First-principles data

According to rev-vdW-DF2, Cu(hfac)(vtms) adsorbed on Al-terminated θ-CuAl2(001) precovered with 5.5 CH3 per nm² (1.83 nm² cell, hfac: hexafluoroacetylacetonate, vtms: vinyltrimethylsilane, SiC5H12) (remark: the surface itself rearranges; the layer rearranges into a higher form than its reference, and a lower one may exist; it may split as it lands) has an intra-adsorbate Cu–O bond length of 2.14 Å, a max. O-C bond length (adsorbate) of 1.43 Å and a max. C-F bond length (adsorbate) of 1.37 Å. According to transition-state theory with Eckart tunneling on r²SCAN-D4//ωB97X-D3(BJ), the gas-phase oxidative addition Ir(Me-amd)(CO)2 + H2 → IrH2(Me-amd)(CO)2 (Me-amd: N,N'-dimethylacetamidinate) (remark: the same calculation in ωB97M-V missed its lab check on rates; may be far slower at low pressure) has a log10 k at 100 °C (high-pressure limit, k in cm³ molecule⁻¹ s⁻¹) of -22.9, a log10 k at 200 °C (high-pressure limit, k in cm³ molecule⁻¹ s⁻¹) of -20.6, a log10 k at 300 °C (high-pressure limit, k in cm³ molecule⁻¹ s⁻¹) of -19.1 and a log10 k at 400 °C (high-pressure limit, k in cm³ molecule⁻¹ s⁻¹) of -18.0. According to a collision-limit estimate on CCSD(T)//PBE0-D3(BJ), the gas-phase reaction BH2(NH2) → BH(NH2) + H (remark: not checked against measurements) has a log10 of the upper limit to the high-pressure-limit rate constant (s⁻¹) at 200 °C of -31.9, a log10 of the upper limit to the high-pressure-limit rate constant (s⁻¹) at 300 °C of -23.3 and a log10 of the upper limit to the high-pressure-limit rate constant (s⁻¹) at 400 °C of -17.3. According to HSE06 at r²SCAN's lattice, interstitial H next to interstitial O in 4H-SiC (P63mc) (4H polytype, charge -1, Cs symmetry) (remark: the structure may be metastable in r2SCAN) has a d_min(H–Si) at the defect of 1.513 Å and a bond length r(O–C) in the defect centre of 1.396 Å. According to RPBE//rev-vdW-DF2, the reaction Si3H8* + F* → SiH3SiH2SiH2* + HF* on Si-terminated IrSi(011) (axes b < a < c) (remark: not checked against measurements; an adsorbate has partly split) has an energy of reaction with all species adsorbed separately of -0.29 eV. At the PBE0-D3(BJ)//ωB97X-D3(BJ) level, gaseous Pd(PF3) (name: (trifluorophosphine)palladium) (remark: not checked against measurements) shows an IP_vert of 8.77 eV, an adiabatic ionization potential of 8.43 eV, an EA_v of 0.61 eV, an adiabatic EA of 0.72 eV and a vertical electron detachment energy of the anion of 0.80 eV. According to HSE06 on r²SCAN geometries, an O atom (bonded to 2 Ga and 2 Zn at 1.87 to 2.26 Å) in amorphous Ga-Zn oxide (Ga:Zn = 1:1) (defect-free, quenched sample 2) (remark: such values missed their lab check; a learned potential made the glass) has a C_Q (e²qQ/h) of ¹⁷O of -4.12 MHz. According to transition-state theory on PBE0-D3(BJ), the gas-phase reaction Si(NEt2)4 → SiH(NEt2)3 + EtN=CHMe (remark: not checked against measurements) has a decadic logarithm of k∞ in s⁻¹ at a temperature of 200 °C of -21.9, a decadic logarithm of k∞ in s⁻¹ at a temperature of 300 °C of -15.7 and a decadic logarithm of k∞ in s⁻¹ at a temperature of 400 °C of -11.3. According to r²SCAN, Co (P63/mmc) (in compression along [10-10], other stresses relaxed) (remark: past the peak, where the crystal may have given way) has a compressive Cauchy stress at a compressive strain of 3.2% of 4.35 GPa. At the PBE0-D3(BJ)//ωB97X-D3(BJ) level, the gas-phase reaction SiCl(CH3)3 + Si(OSiH3)3 → Si(CH3)3 + SiCl(OSiH3)3 (second reactant: a molecular model of an E′ centre, which is a threefold Si with an unpaired electron; surface modeled: silica) (remark: not checked against measurements) shows a ΔH_rxn at 298 K of -6.4 kJ/mol. According to r²SCAN-D4//ωB97X-D3(BJ), the dissociation of gaseous FeH2(CO)2 into FeH2(CO) and CO (remark: not checked against measurements; a ground state's spin is unsure) has a bond dissociation energy at 0 K of 2.05 eV. According to ωB97X-D3(BJ), the gas-phase reaction Hf(CH3O)3Cp + cyclo[OSiH2OSiH2OSiH2] → Hf(OSiH2OSiH2OSiH2OCH3)(CH3O)2Cp (second reactant: a molecular model of a siloxane ring of three Si; surface modeled: silica) (remark: the new group bends back onto the metal, which a surface may not allow; a species has a lower, rearranged form; the bond is only partly broken in the product) has an entropy of reaction at 298 K and 1 bar of -199.7 J/(mol K) and a ZPE correction to ΔH_rxn of 8.5 kJ/mol.